Simulation summary

1. gaseous (CH2SiCl2)2⁺, doublet, cation of: 1,1,3,3-tetrachloro-1,3-disilacyclobutane: ωB97X-D3(BJ) lowest spin population on any one CH2 group from Hirshfeld analysis 0.00, highest Hirshfeld spin density on any one CH2 group 0.57
2. gaseous n-C5H12⁺, doublet, cation of: pentane: ωB97X-D3(BJ) lowest spin population on any one CH2 group from Hirshfeld analysis 0.18, highest Hirshfeld spin density on any one CH2 group 0.34